1. bare ruthenium(0001), reaction HfCp(OMe)3 → C8H13HfO3* + H* (by C-H scission; HfCp(OMe)3 = (cyclopentadienyl)trimethoxohafnium) at a full inhibitor layer of aniline (bound by aniline → C6H6N* + ½ H2; 1.9 per nm²), 1.57 nm² surface unit cell, gas-phase pressure of 10 Pa: transition-state theory on r2SCAN+rVV10 (remark: not checked against measurements; with estimated vibrations) Arrhenius Ea of the reaction from the adsorbed state at 250 °C 0.48 eV, log10 of the pre-exponential factor for the reaction from the adsorbed state in s⁻¹ at 250 °C 13.1, log10 of the rate constant from the adsorbed state in s⁻¹ at 250 °C 8.5, log kb (base 10, backward reaction, s⁻¹) at 250 °C 5.4, log10 of the reaction probability per surface collision at 250 °C -2.4
2. a-Ta₂O₅ slab with 4.7 surface OH per nm², reaction O-[C3H9Si]* + Hf(NMe2)4 → O-Hf(NMe2)3* + [C3H9Si]NMe2 (Hf(NMe2)4 = tetrakis(dimethylamido)hafnium) at a full inhibitor layer of (dimethylamino)trimethylsilane (bound by SiMe3(NMe2) + H* → SiC3H9* + C2H7N; 3.9 per nm²), 1.27 nm² surface unit cell, gas-phase pressure of 10 Pa: transition-state theory on optB88-vdW//r2SCAN+rVV10 (remark: not checked against measurements; from a constrained structure, not a true saddle; one patch of a glass that a learned potential made; the slab has a lower form; with estimated vibrations) Arrhenius Ea of the reaction from the adsorbed state at 250 °C 3.44 eV, log10 of the rate constant from the adsorbed state in s⁻¹ at 250 °C -24.7, log10 of the reaction probability per surface collision at 250 °C -35.7